{"compound": "monoclinic Cu2O4Se", "space_group": "No. 14", "system": "temperature: 300 K", "method": "r²SCAN", "κ_L [W m⁻¹ K⁻¹]": 3.7, "lattice contribution to thermal conductivity in the isotopically pure limit [W m⁻¹ K⁻¹]": 3.8, "κ_lat (grain size 100 nm) [W m⁻¹ K⁻¹]": 2.5, "thermal diffusivity due to phonons [mm²/s]": 1.5, "ρc_v [MJ/(m³ K)]": 2.54, "heat-capacity-weighted phonon–phonon linewidth in per cent of frequency": 1.8}
{"compound": "orthorhombic intermetallic CaBi2", "space_group": "No. 63", "method": "r²SCAN+rVV10", "one-dimensional rms displacement of Ca atoms at 0 K [Å]": 0.058, "one-dimensional rms displacement of Bi atoms at 0 K [Å]": 0.038}
{"compound": "cubic calcium hafnium oxide Ca6HfO8", "space_group": "No. 225", "system": "temperature: 300 K", "method": "r²SCAN", "cubic-to-harmonic force ratio in percent at classical thermal displacements": 15, "four-phonon percentage of the total scattering rate of heat-carrying phonons": 4, "coherences' conductivity κ_C as a percentage of total lattice thermal conductivity": 5}
{"compound": "monoclinic TiNa2OS2", "space_group": "No. 14", "system": "conduction-band electrons", "method": "r²SCAN + SOC", "remark": "The electrons are so heavy that they may hop rather than move in bands, which the calculation assumes", "S (900 K, doping 1e+18 cm⁻³) [uV/K]": -845, "S (900 K, doping 1e+19 cm⁻³) [uV/K]": -646, "S (900 K, doping 1e+20 cm⁻³) [uV/K]": -448, "S (900 K, doping 1e+21 cm⁻³) [uV/K]": -248}
{"compound": "rhombohedral BaTa2O11As2", "space_group": "No. 166", "system": "conduction-band electrons", "method": "r²SCAN + SOC", "S (300 K, doping 1e+18 cm⁻³) [uV/K]": -513, "S (300 K, doping 1e+19 cm⁻³) [uV/K]": -315, "S (300 K, doping 1e+20 cm⁻³) [uV/K]": -123, "S (300 K, doping 1e+21 cm⁻³) [uV/K]": -44}
{"compound": "tetragonal Ti2Sr3O5F4", "space_group": "No. 139", "method": "r²SCAN", "orientationally averaged clamped-ion permittivity": 4.15}
{"compound": "monoclinic MgSr3Si2O8", "space_group": "No. 15", "system": "temperature: 300 K", "method": "r²SCAN", "phonon thermal conductivity along the a axis [W m⁻¹ K⁻¹]": 2.1, "b-axis lattice thermal conductivity [W m⁻¹ K⁻¹]": 1.8, "LTC along the c-axis [W m⁻¹ K⁻¹]": 2.0}
{"compound": "tetragonal calcium lanthanum copper oxide CaLa2Cu2O6", "space_group": "No. 139", "method": "r²SCAN and HSE06", "centre of the most intense infrared absorption band [cm^-1]": 251, "intensity of the strongest IR band [km/mol]": 2313, "total integrated IR intensity [km/mol]": 8124, "wavenumber of the highest-lying longitudinal polar phonon [cm^-1]": 716}
{"compound": "LiN3", "space_group": "C2/m", "system": "electrons", "method": "r²SCAN + SOC", "S (300 K, doping 1e+18 cm⁻³) [uV/K]": -598, "S (300 K, doping 1e+19 cm⁻³) [uV/K]": -400, "S (300 K, doping 1e+20 cm⁻³) [uV/K]": -212, "S (300 K, doping 1e+21 cm⁻³) [uV/K]": -93}
{"compound": "tetragonal MgAg2SiSe4", "space_group": "No. 121", "system": "temperature: 300 K", "method": "r²SCAN+rVV10", "κ_L along a in a single 100 nm grain [W m⁻¹ K⁻¹]": 0.69, "lattice thermal conductivity along the b axis within a single 100 nm grain [W m⁻¹ K⁻¹]": 0.69, "lattice contribution to the thermal conductivity along c within one grain of size 100 nm [W m⁻¹ K⁻¹]": 0.42}
{"compound": "CaF2-type Al2Pt", "method": "PBEsol + SOC", "SC transition temperature (mu star = 0.10) [K]": 0.64, "SC transition temperature (mu star = 0.16) [K]": 0.00}
{"compound": "cubic plutonium boride PuB6", "space_group": "No. 221", "method": "r²SCAN", "remark": "without LO-TO splitting", "highest Γ-point phonon frequency [cm^-1]": 1312}